DFT results

Within r²SCAN, ScYS3 [No. 161] is found to have an energy of formation of -2.3 eV/atom.
Within r²SCAN, ordered Mg0.5Zn0.5O [No. 156] is found to have an energy of formation of -2.3 eV/atom.
Within r²SCAN, La2PtCuP2 [P-6m2] is found to have an energy of formation of -1.3 eV/atom.
KAuSe2 [No. 127] was studied in optB88-vdW, where its energy of formation equals -0.6 eV/atom.
Within SevenNet-l3i5 (machine-learned potential), Pd3Ag3Sn2 [No. 187] is found to have an energy of formation of -0.3 eV/atom.
Within LDA, WAgNi4 [No. 216] is found to have an energy of formation of 0.1 eV/atom.
Within r²SCAN, Sc2GeTe [No. 166] is found to have an energy of formation of -1.2 eV/atom.
Within PET-OMAD-S (machine-learned potential), CdSiAs2 [P-4m2] is found to have an energy of formation of 0.0 eV/atom. Measurements on CdSiAs2 (I-42d) find a formation enthalpy of -74.5 kJ/mol.
Within GGA-PBEsol, Ba2Zn2AsSbF2 [No. 99] is found to have an energy of formation of -1.9 eV/atom.
PbZnCd2Se2Te2 [No. 8] was studied in HSE, where its energy of formation equals -0.6 eV/atom.
Within PET-MAD-S 1.6 (machine-learned potential), ordered PtSe0.5S0.5 [No. 69] is found to have an energy of formation of -0.4 eV/atom.
Within GGA-PBEsol, CaAlSi [Cmcm] is found to have an energy of formation of -0.4 eV/atom.
Within GGA-PBEsol, Ge2N2S [No. 139] is found to have an energy of formation of 0.2 eV/atom.
Cs2SrSn2SeS3 [No. 8] was studied in SCAN (remark: doubtful: it includes the strain energy of another functional's geometry), where its energy of formation equals -1.3 eV/atom.
Within r²SCAN, PtLiAgSb [No. 216] is found to have an energy of formation of -0.4 eV/atom.
In2Ga2AlSb5 [Imm2] was studied in r2SCAN+D3(BJ)-ATM, where its energy of formation equals -0.2 eV/atom.